First-principles data

1. Ti24Ta2O53 (C2): r2SCAN+U mass that the first step gives off as O2 0.7 %
2. Ba6La3Cu6Ta3O25 (Cmmm): r2SCAN mass that the first step gives off as O2 0.6 %
3. K2BiPaO6 (P4/mmm): r2SCAN mass that the first step gives off as O2 2.6 %
4. Ca5V3O13 (P6_3/m), species: O2, start: crystal: r2SCAN+U mass that the first step gives off as O2 1.4 %
5. WAs2O7 (C2): r2SCAN+U mass that the first step gives off as O2 3.6 %
6. Ba2CoSbO6 (P-6m2): r2SCAN+U mass that the first step gives off as O2 1.0 %
7. Ba2ZnNiO5 (Amm2): r2SCAN+U mass that the first step gives off as O2 3.3 %
8. K3PtO4 (Pnnm): r2SCAN mass that the first step gives off as O2 2.1 %
9. WTeO6 (R-3): r2SCAN+U mass that the first step gives off as O2 2.0 %
10. PtSn3O8 (Pmn2_1): r2SCAN+rVV10 mass that the first step gives off as O2 1.6 %
11. CoGeTeO6 (Cm): r2SCAN+U mass that the first step gives off as O2 3.9 %
12. LaCuO3 (Im-3): r2SCAN mass that the first step gives off as O2 2.1 %
13. La2ZnNiO6 (P2_1/c): r2SCAN+U mass that the first step gives off as O2 1.6 %
14. K8Bi3Pa5O24 (P4/m): r2SCAN mass that the first step gives off as O2 1.9 %
15. Ba2NiNbO6 (R-3m): r2SCAN+U mass that the first step gives off as O2 1.5 %
16. MnSn3O8 (P2/c): r2SCAN+rVV10 mass that the first step gives off as O2 1.8 %